DFT results

compound; case; theory; result
the second transition state in the aqueous cleavage of the Si-Si bond of Si(SiH3)F2-SiH3 (a cluster model of silicon) by HF; "2 further explicit waters, etchant at 1 mol/L, associative path; at this point: Si-Si breaks and H transfer"; B3LYP-D4/C-PCM; "Si–Si(leaving group) distance 3.015 angstrom; imaginary frequency magnitude 113 cm⁻¹"
silyl-transfer reaction Si(CH3)4 + Si2H6 → CH3Si(CH3)2SiH3 + SiH3CH3 in the gas phase; -; ωB97X-D3(BJ); "Si-Si distance (new bond in the first product) 2.33 Å; Si-Si Mayer bond order (new bond in the first product) 0.93; first-product Hirshfeld net charge on the reaction-site Si 0.29 e; length of the newly formed Si–C bond in the second product 1.87 angstrom; Mayer bond order of the new Si-C bond in the second product 1.10; Hirshfeld atomic charge of Si in the second reaction product 0.31 e"
first transition state in the aqueous cleavage of the Si-Si bond of SiH2(OH)-SiH(SiH3)2 (a cluster model of silicon) by HF; "3 further explicit waters, etchant at 1 mol/L, associative path; at this point: Si-F forms and H transfer"; B3LYP-D4/C-PCM; "Si–Si(leaving group) distance 2.344 angstrom; imaginary frequency magnitude 140 cm⁻¹; d(Si–F) of the forming bond 2.140 angstrom; attack angle relative to the bond to the leaving group 81 degrees"
third transition state in the aqueous cleavage of the Si-Si bond of SiH2(OH)-Si(SiH3)3 (a cluster model of silicon) by F⁻; "3 further explicit waters, etchant at 1 mol/L, associative path; at this point: H transfer"; B3LYP-D4/C-PCM; "Si–Si(leaving group) distance 4.091 angstrom; imaginary frequency magnitude 1314 cm⁻¹"